1. tetragonal FePd$_{2}$ (space group I4/mmm): DFT (r2SCAN) reflectivity (450 nm) 61 %, reflectivity (550 nm) 61 %, reflectivity (633 nm) 58 %, reflectivity (650 nm) 58 %
2. orthorhombic VRuIrPt (space group Pmmm): DFT (r2SCAN) 11 component of the elastic stiffness tensor in Voigt notation 499 GPa, 12 component of the elastic stiffness tensor in Voigt notation 237 GPa, 13 component of the elastic stiffness tensor in Voigt notation 218 GPa, 22 component of the elastic stiffness tensor in Voigt notation 521 GPa, 23 component of the elastic stiffness tensor in Voigt notation 189 GPa, 33 component of the elastic stiffness tensor in Voigt notation 522 GPa
3. CaCr2O4 (space group Pmmn): r2SCAN+U mean Bader atomic volume of calcium 12.6 Å^3, mean Bader atomic volume of chromium 7.6 Å^3, mean Bader atomic volume of oxygen 13.5 Å^3
4. rhombohedral Tl$_{6}$CoCl$_{8}$ (space group R$\bar{3}$m): hybrid DFT (HSE06) calculated E$_{g}$ (direct) 3.17 eV, calculated E$_{gap}$ with SO coupling 3.07 eV